Computed values

According to ωB97M-V//r2SCAN+rVV10, the reaction SiH3* → SiH3(g) (desorption of a radical) at a surface C atom on otherwise H-covered diamond(110) (a neighbouring C bears H, 1.07 nm² cell) (remark: not checked against measurements) has a desorption reaction energy of 3.14 eV.